DFT results

GaN, P$_\text{N}$-Va$_\text{N}$ associate, total spin moment of 0 μB in the +1 charge state and 1 μB in the 0 charge state, with a metastable structure in the +1 charge state by DD-r2SCAN (remark: from an extrapolated curve; such barriers missed their lab check, and real ones can be far lower) -> classical electron capture barrier at charge +1 from the configuration coordinate diagram 0.00 eV
α-Al2O3 (R-3c), vanadium (V, which isn't a vacancy) on Al's site, net spin 0 μB at charge +2 and 1 μB at charge +1 by DD-r2SCAN (remark: such barriers missed their lab check, and real ones can be far lower) -> classical h⁺ capture barrier (CCD curve crossing, q$_{initial}$ = +1) 0.07 eV, Marcus barrier for hole capture in charge state +1 0.04 eV
3C-SiC, Ru$_\text{Si}$, N↑ − N↓ equivalent to 1 μB at q = +1 and 0 μB at q = 0 by HSE06 (remark: such barriers missed their lab check, and real ones can be far lower) -> classical electron capture barrier at charge +1 from the configuration coordinate diagram 1.53 eV, non-radiative electron-capture barrier by Marcus theory, starting from charge state +1 1.56 eV, classical h⁺ capture barrier (CCD curve crossing, q$_{initial}$ = 0) 0.38 eV, Marcus barrier for hole capture in charge state 0 0.35 eV
monoclinic HfO$_{2}$ (P2$_{1}$/c), Ca$_\text{Hf}$-F$_\text{i}$ associate, total spin moment of 1 μB in the -2 charge state and 0 μB in the -3 charge state, with a metastable structure in the -2 charge state by HSE06 (remark: one charge is never the lowest (negative U); the host also self-traps holes; from an extrapolated curve; such barriers missed their lab check, and real ones can be far lower) -> classical h⁺ capture barrier (CCD curve crossing, q$_{initial}$ = -3) 0.03 eV, Marcus barrier for hole capture in charge state -3 0.01 eV
Si, Sn$_\text{Si}$-F$_\text{i}$ associate, total spin moment of 1 μB in the 0 charge state and 0 μB in the -1 charge state, with a metastable structure in the 0 charge state by r2SCAN (remark: one charge is never the lowest (negative U); from an extrapolated curve; such barriers missed their lab check, and real ones can be far lower) -> classical h⁺ capture barrier (CCD curve crossing, q$_{initial}$ = -1) 0.02 eV
ZnGaInO$_{4}$ (P2/m), N$_\text{O}$-Zn$_\text{Ga}$ associate, cation-ordered model, O sublattice site surrounded by 2 Ga + 2 Zn at 1.99 Å on average, spin moment 2 μB at charge +2 and 1 μB at charge +1, higher-energy local minimum at charge +2 by r2SCAN (remark: one charge is never the lowest (negative U); from an extrapolated curve; such barriers missed their lab check, and real ones can be far lower) -> classical electron capture barrier at charge +2 from the configuration coordinate diagram 0.03 eV, non-radiative electron-capture barrier by Marcus theory, starting from charge state +2 0.08 eV, Marcus barrier for hole capture in charge state +1 0.16 eV
monoclinic ZrO$_{2}$ (P2$_{1}$/c), Ir$_\text{Zr}$, N↑ − N↓ equivalent to 2 μB at q = +1 and 1 μB at q = 0 by r2SCAN (remark: the spin is unsure; from an extrapolated curve; such barriers missed their lab check, and real ones can be far lower) -> classical electron capture barrier at charge +1 from the configuration coordinate diagram 1.67 eV
β-Ga2O3 (C2/m), vacancy of Ga, on the Ga site with 4 O neighbours at a mean 1.84 Å, net spin 1 μB at charge 0 and 2 μB at charge -1, in a metastable form at charge 0 by DD-r2SCAN (remark: one charge is never the lowest (negative U); may be a broken-symmetry spin state; the carrier's state changes on the way, so the curve is extrapolated; from an extrapolated curve; such barriers missed their lab check, and real ones can be far lower) -> classical electron capture barrier at charge 0 from the configuration coordinate diagram 0.61 eV